Calculated properties

compound  symmetry  system  expt.  method  remark  surface energy [J m-2]
tetragonal NbP  I4₁md  (110)-oriented surface, 8.2 Å thin film  -  SevenNet-0 (machine-learned potential)  -  1.64
HfZrN2  P-6m2  (11-20) surface, 4.8 Å film  -  PBE  -  2.44
tetragonal VTiC₂  P4/mmm  (110)-oriented surface, 8.4 Å thin film  -  PET-OMAD-S (machine-learned potential)  -  1.61
rock salt LaAs  Fm3̄m  (001)-oriented surface, 9.3 Å thin film  -  PBE  -  0.56
rutile-type ZrO₂  -  (100)-oriented surface, 9.8 Å thin film  ZrO2 (monoclinic, P21/c): mean surface energy 1.9 J/m² (surface enthalpy, derived from experimental data)  PBEsol  doubtful: it includes the strain energy of another functional's geometry  1.19
trigonal Tl₂CO  P3m1  (112̄0)-oriented surface, 7.7 Å thin film  -  PBE  -  0.57
Y2Sc2AlPN4  Imm2  (010) surface, 9.1 Å film  -  PBEsol  -  1.01
hexagonal Sn₂Mo  P6₂22  (0001)-oriented surface, 7.4 Å thin film  -  SCAN  doubtful: it includes the strain energy of another functional's geometry  1.17
B1 LaSe  -  (001)-oriented surface, 15.3 Å thin film  -  PBE  -  0.45
tetragonal Bi₂O₂Te  I4/mmm  (101)-oriented surface, 3.8 Å thin film  -  PBEsol  -  0.46
tetragonal RhLaSi₃  I4mm  (100)-oriented surface, 6.4 Å thin film  -  PBE  doubtful: it includes the strain energy of another functional's geometry  1.13
orthorhombic ReW₂  Fmmm  (001)-oriented surface, 19.8 Å thin film  -  PET-OMat-S (machine-learned potential)  -  3.15
reidite (ZrSiO4)  I41/a  (001) surface, 5.3 Å film  -  RPBE  doubtful: it includes the strain energy of another functional's geometry  0.74
monoclinic HfO₂  -  (010)-oriented surface, 5.2 Å thin film  -  PET-OMAD-S+D3(BJ) (machine-learned potential)  -  3.13
rutile MoO₂  P4₂/mnm  (001)-oriented surface, 7.9 Å thin film  -  SevenNet-0 (machine-learned potential)  -  1.62
orthorhombic NbTaP₂  Imm2  (100)-oriented surface, 5.0 Å thin film  -  PET-MAD-S 1.6 (machine-learned potential)  -  2.82
hcp Ag  -  (0001)-oriented surface, 12.1 Å thin film  Ag (Fm-3m): mean surface energy 1.14 J/m² (crystal-vapor)  EAM (force field)  -  0.91
hexagonal Sc₂OSSe  P6₃mc  (112̄0)-oriented surface, 7.1 Å thin film  -  PBEsol  -  0.67
In4AlP4Sb  Cm  (010) surface, 4.2 Å film  -  PBE  -  0.43
In2Al2S5O  C2  (100) surface, 4.5 Å film  -  SevenNet-0 (machine-learned potential)  -  0.42
Al3P2As  Imm2  (100) surface, 11.8 Å film  -  PET-MAD-S 1.6 (machine-learned potential)  -  0.94
BaHgO2  R-3m  (11-20) surface, 8.4 Å film  -  SevenNet-l3i5 (machine-learned potential)  -  0.34
TaN  P-62m  (10-10) surface, 12.0 Å film  -  PBEsol  -  3.00
cubic InAs  Pa3̄  (001)-oriented surface, 3.7 Å thin film  InAs (F-43m): surface energy 0.43 J/m² (single crystal, (110) face, indentation)  PBEsol  -  0.34
monoclinic BiNaO₂  C2/c  (001)-oriented surface, 7.2 Å thin film  -  PBEsol  doubtful: it includes the strain energy of another functional's geometry  0.46
LaYAl6  P-6m2  (11-20) surface, 9.6 Å film  -  r2SCAN  doubtful: it includes the strain energy of another functional's geometry  1.23
tetragonal SnMg₂SiN₄  I4̄  (100)-oriented surface, 11.8 Å thin film  -  LDA  doubtful: it includes the strain energy of another functional's geometry  3.16
MnP-type WP  Pnma  (001) surface, 6.2 Å film  -  PET-OMat-S (machine-learned potential)  -  2.02
cubic GeSe₂  Pa3̄  (110)-oriented surface, 9.6 Å thin film  -  PBEsol  -  0.24
orthorhombic TiVO₄  Cmmm  (100)-oriented surface, 9.8 Å thin film  -  MACE-MPA-0 (machine-learned potential)  -  0.48
CsCl-type AgLi  -  (110)-oriented surface, 9.0 Å thin film  -  r2SCAN  doubtful: it includes the strain energy of another functional's geometry  0.69
L10 PtCo  P4/mmm  (110)-oriented surface, 11.3 Å thin film  -  PET-OMat-S (machine-learned potential)  -  2.17